TaW2N3 [P-6m2] / DFT (PBEsol) / formation enthalpy -0.6 eV/atom